Calculated properties

## bare tetragonal SrTiO3(001), SrO-ended, ordered monolayer of the sulfonic acid C12H26O3S (R-SO3H → RSO3* + H*, R = dodecyl, H* on a surface anion), 3.3 molecules per nm², 1 per cell
rev-vdW-DF2 results
remark: not checked against measurements
per-molecule reaction energy ΔE_r (from the uncoated surface and gaseous reactant, ΔE_r < 0 favorable): -3.70 eV
monolayer formation energy per unit area from the uncoated surface and the gas (negative if favourable): -12.2 eV/nm²

## gaseous OsI2, name: osmium diiodide
binary-encounter-Bethe (BEB) theory on G0W0 levels//ωB97X-D3(BJ) results
remark: not checked against measurements
electron collisional ionisation rate coefficient in a Maxwellian plasma with kT_e = 2 eV: 9.5e-16 m³/s
electron collisional ionisation rate coefficient in a Maxwellian plasma with kT_e = 3 eV: 6.7e-15 m³/s
electron collisional ionisation rate coefficient in a Maxwellian plasma with kT_e = 5 eV: 3.6e-14 m³/s
electron collisional ionisation rate coefficient in a Maxwellian plasma with kT_e = 10 eV: 1.6e-13 m³/s

## amorphous multicomponent oxide with In, Ga and Zn cations in a mole ratio of 1:3:6, O atom (bonded to 1 Ga and 3 Zn; 2.77 Å from the defect) at an O vacancy holding two H (charge 0; as two H on metals; the missing O was bonded to 2 Ga and 1 Zn; nearest metals Ga at 1.8 Å, Ga at 1.9 Å, Zn at 2.5 Å, Ga at 2.6 Å and Zn at 3.2 Å)
LAK on r2SCAN geometries results
remark: such values missed their lab check; a learned potential made the glass; the sign means little, as η is near 1
¹⁷O quadrupole coupling constant (C_Q): 3.41 MHz

## HfO₄Si (space group I4₁/amd), Al-N pair (Al_Si–N_O), charge +1, spin 1/2, about C1 symmetry, nucleus: Hf with 8 O at 2.04 to 2.42 Å, 3.32 Å from the atom with the most spin
r2SCAN on HSE06 geometries results
remark: this charge is never the stable one; the isotropic part lacks core polarization
isotropic hyperfine coupling constant of ¹⁷⁷Hf: 7.84 MHz
axial part (A∥ − A_iso)/2 of the ¹⁷⁷Hf hyperfine tensor: 1.15 MHz

## the second transition state in the aqueous cleavage of the Si-Si bond of Si(SiH3)(OH)2-SiH3 (a cluster model of silicon) by F⁻, 2 further explicit waters, etchant at 1 mol/L, associative path; at this point: Si-Si breaks
B3LYP-D4/C-PCM results
interatomic distance r(Si-Si) for the bond to the departing group: 3.035 Å
imaginary-mode frequency ν_i (magnitude): 101 cm^-1

## ZnO(101̄0)-supported Ni_3 (clean surface, wurtzite phase), lowest form found, unreacted with the surface
r2SCAN+rVV10 results
remark: this method missed its lab check; rests on an intact structure that is metastable against reacting with the surface
energy per atom relative to the bulk metal: 1.63 eV
per-atom atomization energy of the supported cluster, to free atoms and the bare surface: 3.22 eV

## CW (space group P6̄m2), Cd impurity, rich limits set by the pure elements or spontaneous vacancies, ignoring other compounds
r2SCAN results
remark: not checked against measurements
activation energy for interstitial diffusion at equilibrium under W-rich conditions, referenced to the most stable site: 10.14 eV
activation energy for interstitial diffusion at equilibrium under C-rich conditions, referenced to the most stable site: 10.60 eV

## monoclinic HfO₂ (space group P2₁/c), In-Lu pair (In_Hf–Lu_Hf), net spin 1 μB at charge -1 and 0 μB at charge -2, in a metastable form at charge -2
HISS results
remark: one charge is never the lowest (negative U); the pair isn't bound at some charges; such values missed their lab check
PL band width W(0 K) for electron capture by the -1 state: 0.55 eV

## Al₃Ti (space group I4/mmm), one P atom captured by the Ti monovacancy, P next to 3 Ti and 9 Al, one Al atom moved from its own site to a site of Ti
PBEsol on rescaled r2SCAN geometries results
remark: not checked against measurements
binding energy of interstitial phosphorus to the vacancy excluding ZPE (positive for attraction): 2.43 eV
zero-point-corrected vacancy binding energy E_bind of interstitial P (ZPE from r2SCAN, positive when binding is favorable): 2.44 eV

## HfO₄Zr (space group Pc), Sc-Y pair (Sc_Hf–Y_Hf), polar orthorhombic phase, Hf and Zr in alternate (001) planes, charge -1, spin 1/2, about C1 symmetry, nucleus: Sc with 7 O at 2.05 to 2.32 Å, part of the defect, 2.05 Å from the atom with the most spin
HSE06 results
remark: transition-metal guests' couplings missed their lab check; this charge is never the stable one
weakest principal component of the scandium-45 hyperfine interaction: -18.1 MHz
middle-magnitude principal ⁴⁵Sc HFCC: -19.4 MHz
eigenvalue of the hyperfine matrix A(⁴⁵Sc) with the largest absolute value: -20.2 MHz
core contribution to the ⁴⁵Sc Fermi contact term: 2.44 MHz

## gas-phase protonolysis TS for IrCl₃ + N₂H₄ → Ir(NH₂NH)Cl₂ + HCl, triplet path, step 2 of 2
ωB97X-D3(BJ) results
absolute frequency of the imaginary mode: 248 cm^-1
length of the additional Cl-H bond between the two reactants: 2.19 Å
Mayer bond order (MBO) of the additional Cl–H bond linking the reactants: 0.17
Hirshfeld partial charge summed over the first reactant's atoms: -0.44 e
net spin population on the first reactant fragment: 1.95

## amorphous Ga-Zn oxide (Ga:Zn = 1:5), Ga atom (neighbours O at 1.83, 1.84 and 1.86 Å; H at 1.60 Å; nearest metal Zn at 2.89 Å; 1.6 Å from the defect) at an O vacancy holding one H (charge +1; as H on metal; the missing O was bonded to 1 Ga and 3 Zn; nearest metals Ga at 1.8 Å, Zn at 2.0 Å, Zn at 2.5 Å, Zn at 2.7 Å and Ga at 3.2 Å)
HSE06 on r2SCAN geometries results
remark: such values missed their lab check; a learned potential made the glass
quadrupole interaction constant C_Q of the ⁷¹Ga nucleus: 14.8 MHz
quadrupolar asymmetry parameter η_Q: 0.85

## Au (space group Fm3̄m), interstitial Cl at the dislocation whose line lies at 60° to its 1/2⟨110⟩ Burgers vector, Burgers vector 1/2⟨110⟩, line along ⟨110⟩, glide plane (111), one defect per 8.7 Å of line
PBEsol results
remark: the same calculation in r2SCAN missed its lab check in other metals
segregation energy to the dislocation, sign chosen so that positive means attraction: 2.26 eV

## the reaction IrCl* → Ir* + Cl* on Al/Ir-terminated IrAl(110) precovered with 3.9 I per nm², 1.02 nm² cell
harmonic transition-state theory on r2SCAN+rVV10//rev-vdW-DF2 results
remark: the same calculation in rev-vdW-DF2 missed its lab check on clean surfaces' barriers
200 °C forward rate constant, log10(k/s⁻¹): 6.2
300 °C forward rate constant, log10(k/s⁻¹): 7.3
400 °C forward rate constant, log10(k/s⁻¹): 8.2
log10 of the backward rate constant in site⁻¹ s⁻¹ at 300 °C and unit coverages: 10.3

## amorphous gallium zinc oxide with an atomic Ga:Zn ratio of 1:2, Zn atom (bonded to 4 O; 3.91 Å from the defect) at an O vacancy holding one H (charge -1; as H on metal; the missing O was bonded to 1 Ga and 2 Zn; nearest metals Zn at 1.4 Å, Ga at 1.6 Å, Zn at 2.3 Å, Zn at 3.2 Å and Zn at 3.3 Å)
r2SCAN results
remark: such values missed their lab check; a learned potential made the glass; metals trap two of the electrons, and in HSE06 such forms are almost never as stable as charge +1
electric quadrupole interaction constant C_Q(⁶⁷Zn): -23.3 MHz
quadrupolar asymmetry parameter η_Q: 0.78

## RhSi (space group Pnma), one Cl atom captured by the Rh monovacancy, Cl next to 4 Si and 1 Rh
r2SCAN results
Cl LVM energy (lowest of 3 modes, fixed host): 32 meV
second-lowest of the three local vibrational mode energies of Cl (host atoms fixed): 33 meV
energy of the highest of the three local vibrational modes of Cl in a frozen host lattice: 38 meV